Computed values

According to PBEsol, Ta2O5 (Cmmm) (+1% biaxial strain in the (001) plane) has a first-shell Ta bond distance (max.) of 2.217 Å and an out-of-plane strain normal to (001) of -0.107 %.
According to r2SCAN, GaInNAs (Pm) has an E_form of -0.05 eV per atom.
At the r2SCAN level, Ti4Ag (I4/mmm) (applied [100]–[001] shear of +4.5%) shows a density of states within about 0.2 eV of the Fermi energy of 1.200 states/eV per atom, a strain energy E_s of 7.553 meV atom⁻¹ and a shearing stress of 3.226 GPa.
According to PBEsol, Cs2CdSe2 (Ibam) has a volume per atom of 37.4 A^3/atom.
According to vdW-DF, Ni2BaP2 (I4/mmm) (+3.6% (001) biaxial strain) (remark: without LO-TO splitting) has a highest Γ-point phonon frequency of 295 cm^-1.
According to r2SCAN, FrFeF6 (R-3m) (on the lattice of FrRuF6) (remark: without LO-TO splitting) has a highest Γ-point phonon frequency of 677 cm^-1.
According to PBEsol, Zn2MgSbS4 (I-42m) has an E_form of -0.55 eV per atom.
At the r2SCAN level, CaBr2Cl2 (P-1) (remark: doubtful) shows an effective mass of electrons of 1.21 mₑ.